| Formula | Symmetry | Case | Method | Remark | Result |
|---|---|---|---|---|---|
| lead disulfide | I4/mcm | - | DFT-r2SCAN | - | calculated band gap 0.28 eV |
| FeO6OsSr2 | P4/m | - | r2SCAN+U | - | magnetic moment 0.00 μB/atom |
| phosphorus(V) bromide | P-43m | - | r2SCAN+D4 | - | magnetic moment 0.00 μB/atom |
| Heusler Ni2HfAl | Fm-3m | - | DFT-r2SCAN | - | density 9.72 g/cm³; energy above competing phases 17 meV/atom; cohesive energy 5.45 eV/atom; states at Fermi level 0.67 per eV per atom |
| F13KSb4 | I4/m | - | r2SCAN+D3 | - | magnetic moment 0.00 μB/atom |
| Li2PRu | P4/nmm | - | the learned potential PET-MAD, at its own relaxed structure and not DFT's | - | volume in a learned potential, at its own relaxed structure 18.17 Å³ per atom; formation energy in a learned potential, at its own relaxed structures -0.543 eV per atom; energy above rivals in a learned potential, at its own relaxed structures 144 meV per atom |
| Fe3Zn | Cmmm | - | DFT-r2SCAN | the magnetic order is undecided | magnetic moment 0.00 μB/atom |
| beryllium dichloride | I-43m | - | DFT-r2SCAN | - | electronic permittivity by r2SCAN 1.39 |
| Cs3BO3 | P-1 | no spin | DFT-PBE | - | density 4.13 g/cm³; cohesive energy 4.38 eV/atom |
| Cl2KLiO8 | P-3 | compare: mixture | DFT-PBE | - | volume in PBE 15.03 Å³ per atom; formation energy in PBE -0.592 eV per atom |
| Be11La2Ni6 | R-3m | - | DFT-r2SCAN | - | bulk modulus 120 GPa |
| Ca5Sb3 | Pnma | no spin | r2SCAN+rVV10 | - | density 3.80 g/cm³; cohesive energy 3.59 eV/atom; states at Fermi level 0.699 per eV per atom |